Computed values

Crystal; Symmetry; Case; Method; Remark; Result
cubic boron monoarsenide; -; molybdenum interstitial, neutral, 1e20 defects/cm³; PBEsol (partly with r2SCAN force constants) + T-matrix and Boltzmann transport; "the same calculation in r2SCAN missed its lab check; from a small supercell, whose images affect the defect strongly; the force constants are rough"; "mean phonon-defect scattering rate from the force-constant change alone (1.5 THz) 1.4 ns⁻¹; mean phonon-defect scattering rate from the force-constant change alone (2 THz) 6.6 ns⁻¹; mean phonon-defect scattering rate from the force-constant change alone (3 THz) 200 ns⁻¹; mean phonon-defect scattering rate from the force-constant change alone (4 THz) 140 ns⁻¹; mean phonon-defect scattering rate from the force-constant change alone (6 THz) 140 ns⁻¹; mean phonon-defect scattering rate from the force-constant change alone (8 THz) 100 ns⁻¹"
rutile tin(IV) oxide; P42/mnm; selenium atom occupying an oxygen lattice site, neutral, Se relaxed off the site, 1e20 defects/cm³; r2SCAN + T-matrix and Boltzmann transport; this method missed its lab check; "mean phonon-defect scattering rate from the force-constant change alone (1.5 THz) 1.3 ns⁻¹; mean phonon-defect scattering rate from the force-constant change alone (2 THz) 5.8 ns⁻¹; mean phonon-defect scattering rate from the force-constant change alone (3 THz) 82 ns⁻¹; mean phonon-defect scattering rate from the force-constant change alone (4 THz) 71 ns⁻¹; mean phonon-defect scattering rate from the force-constant change alone (6 THz) 80 ns⁻¹; mean phonon-defect scattering rate from the force-constant change alone (8 THz) 120 ns⁻¹"
3C-SiC; F-43m; interstitial N, charge +1, 2 unpaired electrons, no free-carrier scattering, 1e20 defects/cm³; r2SCAN + T-matrix and Boltzmann transport; "this method missed its lab check on dopants that give free carriers; the defect's scattering is probably a little low; leaves out scattering by the defect's spin or reorientation"; "mean phonon-defect scattering rate from the force-constant change alone (2 THz) 0.18 ns⁻¹; mean phonon-defect scattering rate from the force-constant change alone (3 THz) 1.1 ns⁻¹; mean phonon-defect scattering rate from the force-constant change alone (4 THz) 4.7 ns⁻¹; mean phonon-defect scattering rate from the force-constant change alone (6 THz) 58 ns⁻¹; mean phonon-defect scattering rate from the force-constant change alone (8 THz) 96 ns⁻¹; mean phonon-defect scattering rate from the force-constant change alone (12 THz) 43 ns⁻¹"
indium monoarsenide; -; gadolinium atom occupying an indium lattice site, neutral, 1e20 defects/cm³; r2SCAN + T-matrix and Boltzmann transport; "this method missed its lab check; the host's gap nearly or wholly closes in this functional"; "mean phonon-defect scattering rate from the force-constant change alone (0.5 THz) 0.30 ns⁻¹; mean phonon-defect scattering rate from the force-constant change alone (1 THz) 13 ns⁻¹; mean phonon-defect scattering rate from the force-constant change alone (1.5 THz) 58 ns⁻¹; mean phonon-defect scattering rate from the force-constant change alone (2 THz) 23 ns⁻¹"
ZnTe; F-43m; As on Te's site, charge -1, no free-carrier scattering, 1e20 defects/cm³; r2SCAN + T-matrix and Boltzmann transport; "this method missed its lab check on dopants that give free carriers; the defect's scattering is probably a little low"; "mean phonon-defect scattering rate from the force-constant change alone (0.5 THz) 0.0080 ns⁻¹; mean phonon-defect scattering rate from the force-constant change alone (1 THz) 0.27 ns⁻¹; mean phonon-defect scattering rate from the force-constant change alone (1.5 THz) 5.6 ns⁻¹; mean phonon-defect scattering rate from the force-constant change alone (2 THz) 9.4 ns⁻¹"
ZnInGaO4; R3m; Fe on Ga's site, ordered model, neutral, 5 unpaired electrons, 1e20 defects/cm³; r2SCAN + T-matrix and Boltzmann transport; "this method missed its lab check; leaves out scattering by the defect's spin or reorientation; the real, disordered material conducts heat much less well"; mean phonon-defect scattering rate from the force-constant change alone (0.5 THz) 0.00073 ns⁻¹
β-gallium sesquioxide; C2/m; sulfur atom occupying an oxygen lattice site, threefold (two octahedral Ga neighbors) O site, charge +2, S relaxed off the site, no free-carrier scattering, 1e20 defects/cm³; HSE06 (partly with r2SCAN force constants) + T-matrix and Boltzmann transport; "the same calculation in r2SCAN missed its lab check on dopants that give free carriers; the defect's scattering is probably a little low; the longest shear waves are probably too slow"; mean phonon-defect scattering rate from the force-constant change alone (1 THz) 0.86 ns⁻¹
zinc monoxide; -; strontium atom occupying a zinc lattice site, neutral, 1e20 defects/cm³; PBEsol (partly with r2SCAN force constants) + T-matrix and Boltzmann transport; "the same calculation in r2SCAN missed its lab check; the longest shear waves are probably too slow"; "mean phonon-defect scattering rate from the force-constant change alone (0.5 THz) 0.10 ns⁻¹; mean phonon-defect scattering rate from the force-constant change alone (1 THz) 1.7 ns⁻¹"
gallium monoarsenide; -; platinum atom occupying a gallium lattice site, charge +1, no free-carrier scattering, 1e20 defects/cm³; PBEsol (partly with r2SCAN force constants) + T-matrix and Boltzmann transport; "the same calculation in r2SCAN missed its lab check on dopants that give free carriers; the defect's scattering is probably a little low; rough, as its electronic state depends on the k-points; the force constants are rough; sensitive to a small gap between the defect's levels"; "mean phonon-defect scattering rate from the force-constant change alone (0.5 THz) 0.89 ns⁻¹; mean phonon-defect scattering rate from the force-constant change alone (1 THz) 65 ns⁻¹; mean phonon-defect scattering rate from the force-constant change alone (1.5 THz) 99 ns⁻¹; mean phonon-defect scattering rate from the force-constant change alone (2 THz) 65 ns⁻¹; mean phonon-defect scattering rate from the force-constant change alone (3 THz) 54 ns⁻¹; mean phonon-defect scattering rate from the force-constant change alone (4 THz) 14 ns⁻¹"
indium mononitride; -; vanadium atom occupying an indium lattice site, charge +2, no free-carrier scattering, 1e20 defects/cm³; r2SCAN + T-matrix and Boltzmann transport; "this method missed its lab check on dopants that give free carriers; the defect's scattering is probably a little low; the change in the bonds probably reaches beyond the atoms calculated"; "mean phonon-defect scattering rate from the force-constant change alone (0.5 THz) 0.0089 ns⁻¹; mean phonon-defect scattering rate from the force-constant change alone (1 THz) 0.18 ns⁻¹; mean phonon-defect scattering rate from the force-constant change alone (1.5 THz) 1.2 ns⁻¹; mean phonon-defect scattering rate from the force-constant change alone (2 THz) 5.6 ns⁻¹; mean phonon-defect scattering rate from the force-constant change alone (3 THz) 43 ns⁻¹; mean phonon-defect scattering rate from the force-constant change alone (4 THz) 65 ns⁻¹"
aluminium antimonide; -; molybdenum atom occupying an aluminum lattice site, charge +1, 2 unpaired electrons, no free-carrier scattering, 1e20 defects/cm³; r2SCAN + T-matrix and Boltzmann transport; "this method missed its lab check on dopants that give free carriers; the defect's scattering is probably a little low; leaves out scattering by the defect's spin or reorientation"; "mean phonon-defect scattering rate from the force-constant change alone (0.5 THz) 0.052 ns⁻¹; mean phonon-defect scattering rate from the force-constant change alone (1 THz) 0.91 ns⁻¹; mean phonon-defect scattering rate from the force-constant change alone (1.5 THz) 7.4 ns⁻¹; mean phonon-defect scattering rate from the force-constant change alone (2 THz) 35 ns⁻¹; mean phonon-defect scattering rate from the force-constant change alone (3 THz) 43 ns⁻¹"
aluminium nitride; -; cobalt interstitial, charge -1, no free-carrier scattering, 1e20 defects/cm³; PBEsol (partly with r2SCAN force constants) + T-matrix and Boltzmann transport; "the same calculation in r2SCAN missed its lab check on dopants that give free carriers; the defect's scattering is probably a little low; from a small supercell, whose images affect the defect strongly"; "mean phonon-defect scattering rate from the force-constant change alone (2 THz) 0.28 ns⁻¹; mean phonon-defect scattering rate from the force-constant change alone (3 THz) 1.6 ns⁻¹; mean phonon-defect scattering rate from the force-constant change alone (4 THz) 5.7 ns⁻¹; mean phonon-defect scattering rate from the force-constant change alone (6 THz) 62 ns⁻¹; mean phonon-defect scattering rate from the force-constant change alone (8 THz) 160 ns⁻¹; mean phonon-defect scattering rate from the force-constant change alone (12 THz) 190 ns⁻¹"